Computed values

Calculations on CoTiLiSi [F-43m] with r2SCAN yield an average QTAIM charge of Li of 0.81 e, an average QTAIM charge of Ti of 1.27 e, an average QTAIM charge of Co of -1.22 e and an average QTAIM charge of Si of -0.86 e.

Calculations on CoSr2TlO5 [Cmc2_1] with r2SCAN+U yield an average QTAIM charge of Tl of 1.47 e, an average QTAIM charge of Sr of 1.60 e, an average QTAIM charge of Co of 1.59 e and an average QTAIM charge of O of -1.25 e.

With r2SCAN, we obtain for Sn4Pd6La [P-6m2] an average QTAIM charge of La of 1.56 e, an average QTAIM charge of Pd of -0.53 e and an average QTAIM charge of Sn of 0.41 e.

Calculations on Sn4Pt4Ca3 [I-43m] with r2SCAN yield an average QTAIM charge of Ca of 1.44 e, an average QTAIM charge of Pt of -1.36 e and an average QTAIM charge of Sn of 0.28 e.